{"compound": "SnSSe", "space_group": "Cm", "method": "PBE+D3(BJ)", "mean electron effective mass [m_e]": 0.40}
{"compound": "Pb2LaNbS2O4", "space_group": "Pmm2", "method": "DFT (PBEsol)", "mean electron effective mass [m_e]": 0.42}
{"compound": "hafnon (HfSiO4)", "method": "DFT (r2SCAN)", "remark": "doubtful", "mean electron effective mass [m_e]": 3.28}
{"compound": "Ti4N4SO", "space_group": "Cm, #8", "method": "AM05", "mean electron effective mass [m_e]": 1.02}
{"compound": "Mg4H2O5", "space_group": "P-3m1, #164", "system": "two-dimensional crystal, 2 layers", "method": "PBE+D3(BJ)", "mean electron effective mass [m_e]": 0.91}
{"compound": "Al5In3P4As4", "space_group": "P1, #1", "method": "SCAN", "mean electron effective mass [m_e]": 0.35}
{"compound": "B6C3SeS2", "system": "two-dimensional crystal", "method": "DFT (LDA)", "mean electron effective mass [m_e]": 0.48}
{"compound": "Mg2Zn2SnSiO8", "space_group": "Imm2, #44", "method": "AM05", "mean electron effective mass [m_e]": 0.27}